Calculated properties

ScPtNiZn (I-4m2) was studied in PBEsol+DMFT, where its largest long-lived d-shell local moment in the paramagnetic state equals 0.048 μ_B, its largest instantaneous d-shell magnetic moment equals 0.978 μ_B and its quasiparticle mass enhancement factor m*/mb equals 1.094. Ta3Mo (Cmcm) was studied in PBEsol+DMFT, where its largest long-lived d-shell local moment in the paramagnetic state equals 0.103 μ_B, its largest instantaneous d-shell magnetic moment equals 1.734 μ_B and its quasiparticle mass enhancement factor m*/mb equals 1.021.